First-principles data

| compound | system | theory | remark | atoms-in-molecules (AIM) charge on O in the ground state [e] | q_Bader(O) with the core hole (hole charge included) [e] | Bader electrons gained by the adsorbate upon core-hole creation (overestimates the charge transfer) |
|---|---|---|---|---|---|---|
| a-Ta2O5 with OH coverage of 4.7 nm⁻² | O atom (bonded to C, and to Ta of the surface) of intact adsorbed acetic acid, surface coverage 0.79 nm⁻² | r²SCAN on r²SCAN+rVV10 geometries | one small patch, and a learned potential made the glass; the surface is metastable, as it has a lower form; at best metastable, as a reacted form is lower | -1.24 | -0.71 | 0.16 |